When AgCuCdSiSe₄ (I4̄) (+3.6% [110] uniaxial strain, lateral dimensions fixed) is calculated with DFT-PBEsol, the ΔE vs. the undeformed cell is 8.928 meV atom⁻¹ and the uniaxial stress σ (positive in tension) is 3.324 GPa.